Computed values

Cu3Sn (P63/mmc) by r2SCAN => Allen-Dynes logarithmic average frequency ω$_{ln}$ calculated with the r2SCAN functional 11.2 meV, λ$_{ep}$⟨(ħω)²⟩ with the r²SCAN functional 60 meV²